Calculated properties

[PBE+D3(BJ)] orthorhombic Sb2Se3 (No. 62), sheet, 1-layer-thick film: electron affinity = 4.36 eV; vs experimental value: Sb2Se3 (Pnma): electron affinity = 4.15 eV
[TPSS] Al2AsSb (R3m), (11-20) surface, 12.7 Å film: electron affinity = 4.24 eV
[PBEsol] In2GaAs3 (I-4m2), (100) surface, 6.3 Å film: electron affinity = 4.66 eV
[LDA] rhombohedral Zn2SeTe (No. 160), (11-20) facet, 6.3 Å thick film: electron affinity = 3.89 eV
[LDA] Sn3GeO4, sheet (remark: doubtful): electron affinity = 3.38 eV
[PBEsol] vacancy-ordered double perovskite Rb2SnBr6 (Fm-3m), (111) surface, 19.1 Å film: electron affinity = 4.92 eV
[r2SCAN] β-NaFeO2-type LiInSe2, (010) facet, 4.2 Å thick film: electron affinity = 3.73 eV
[r2SCAN] monoclinic Y2Sc3AlN6 (No. 12), (010) facet, 4.9 Å thick film: electron affinity = 2.70 eV
[PBEsol] Hf3S5Se, sheet: electron affinity = 5.15 eV
[LDA] alpha-quartz SiO2 (No. 154), (0001) facet, 9.1 Å thick film: electron affinity = 4.87 eV; vs experimental value: SiO2 (amorphous): electron affinity = 0.9 eV (298 K)
[HSE06@PBE] orthorhombic Ta2O5 (No. 65), (010) facet, 19.7 Å thick film: electron affinity = 4.04 eV; vs experimental value: Ta2O5 (phase not stated): electron affinity = 3.3 eV
[PBE0@PBE] 6H-ZnS, (10-10) facet, 4.4 Å thick film: electron affinity = 3.59 eV; vs experimental value: ZnS (cubic, F-43m): electron affinity = 3.9 eV (298 K)
[PBEsol0] orthorhombic PbSnO3 (No. 63), (110) facet, 12.4 Å thick film: electron affinity = 2.97 eV
[r2SCAN+D4] CuPt-type InGaAs2, (11-20) facet, 12.5 Å thick film: electron affinity = 4.05 eV
[PBE] PbSnO2, sheet: electron affinity = 2.20 eV
[vdW-DF-C09] hexagonal MoSeTe (No. 186), sheet, N = 2 layers (remark: doubtful): electron affinity = 3.48 eV